PET-OMAD-S+D3(BJ) (machine-learned potential) gives theta-alumina (+4.5% uniaxial strain along [010]) an energy relative to the unstrained cell of 18.68 meV/atom and a uniaxial stress, positive in tension of 13.66 GPa. rigid-ion Morse (force field) gives BaSrZr2O6 in Amm2 (+3% biaxial strain in the (010) plane, other dimensions held) (remark: doubtful) an energy relative to the unstrained cell of 31.64 meV/atom and a mean in-plane stress, positive in tension of 10.70 GPa. PET-OMat-S (machine-learned potential) predicts that SrCaTi<sub>2</sub>O<sub>6</sub> in I-42m, No. 121 (-3% biaxial strain in the (001) plane) has an energy relative to the unstrained cell of 20.48 meV/atom and a mean in-plane stress, positive in tension of -9.590 GPa. MACE-MPA-0 (machine-learned potential) gives SnSi3C4 in P-43m (-0.8% uniaxial strain along [111]) an energy relative to the unstrained cell of 0.823 meV/atom and a uniaxial stress, positive in tension of -2.797 GPa.